InAl3SbAs3 (space group P3m1) by DFT-PBEsol => calculated band gap 0.41 eV
Pt5Ni2 (space group No. 139) by MEAM (force field) => volume 13.8 Å³ per atom
Ni2RhAl5 (space group No. 44) by DFT-PBEsol => volume 13.1 Å³ per atom
BaCaHf2O6 (space group No. 25) by DFT-r2SCAN => mean electron mass 0.62 electron masses
Y2Hf3N4 (space group No. 164), on the lattice of Sc2Hf3N4 by DFT-PBEsol (remark: doubtful) => density of states within about 0.2 eV of the Fermi level 0.341 states/eV per atom
Al3Se2 (space group No. 166) by MS1 => density of states within about 0.2 eV of the Fermi level 0.297 states/eV per atom
Sb2PTe3 (space group No. 8), on the lattice of As2PTe3 by HSE12 => calculated band gap 0.00 eV
FeRh5Ni2 (space group No. 139) by DFT-PBEsol => energy of formation 0.01 eV per atom
In4NP2As (space group No. 156) by PET-MAD-S 1.6 (machine-learned potential) (remark: without LO-TO splitting) => top optical phonon 519 cm⁻¹
Hf2MnCo3 (space group R-3m) by OFR2 (remark: doubtful: it includes the strain energy of another functional's geometry) => energy of formation -0.37 eV per atom
Mg5S2SeTe2 (space group No. 8) by PET-OMAD-S (machine-learned potential) => energy of formation -1.12 eV per atom
Mg4Pt2PdZn (space group No. 166) by DFT-PBEsol => density of states within about 0.2 eV of the Fermi level 0.338 states/eV per atom, shear modulus (Hill average) 31.61 GPa, Young's modulus (Hill average) 86.13 GPa, elastic constant C11 180.6 GPa, elastic constant C12 77.88 GPa, elastic constant C13 54.74 GPa
Bi2SbS4 (space group No. 74), -2% uniaxial strain along [100] by DFT-r2SCAN => volume 26.5 Å³ per atom
Hg3Zn2Se5 (space group Cm) by DFT-HSE06 => calculated band gap 0.63 eV
MoCoGaC (space group No. 164) by RPA@r2SCAN => energy of formation -0.04 eV per atom
CaTiP2O8 (space group No. 12) by sX-LDA => calculated band gap 4.18 eV
AgTiPt6 (space group P4/mmm) by PET-MAD-S 1.6 (machine-learned potential) => lowest optical phonon at the zone centre (negative if imaginary) 74.00 cm⁻¹
FeSn4 (space group No. 124), +0.5% biaxial strain in the (001) plane by N12 => volume 22.0 Å³ per atom
TiW2Mn (space group P4/nmm), +1.2% biaxial strain in the (001) plane by DFT-PBEsol => volume 14.5 Å³ per atom
Hf3VC3N (space group No. 160) by WC (remark: doubtful: it includes the strain energy of another functional's geometry) => energy of formation -1.20 eV per atom
MgGeAs2 (space group No. 122), at 0.5 GPa by DFT (LDA) => volume 24.2 Å³ per atom
HfZrTi2N4 (space group No. 160), at 6 GPa by OFR2 => density of states within about 0.2 eV of the Fermi level 0.340 states/eV per atom
K2Ti4O9 (space group No. 12), at 4 GPa by DFT-r2SCAN => volume 12.6 Å³ per atom
ordered InAs0.5P0.5 (space group No. 123) by DFT (LDA) => density of states within about 0.4 eV of the Fermi level 0.472 states/eV per atom